{"compound": "amorphous phase of In-Ga-Zn-O with 5:1:3 cation stoichiometry", "system": "Zn atom (neighbours O at 1.92, 1.95 and 1.98 Å; H at 1.74 Å; nearest metal In at 3.21 Å; 1.74 Å from the defect) at an O vacancy holding two H (charge 0; as two H on metals; the missing O was bonded to 3 In and 1 Zn; nearest metals In at 2.0 Å, In at 2.5 Å, Zn at 2.5 Å, In at 2.7 Å and In at 2.8 Å)", "method": "r2SCAN ΔSCF", "remark": "not checked against measurements; a learned potential made the glass; includes a lasting rearrangement of the glass", "Zn 2p binding energy relative to the average for zinc in the defect-free film [eV]": -0.04}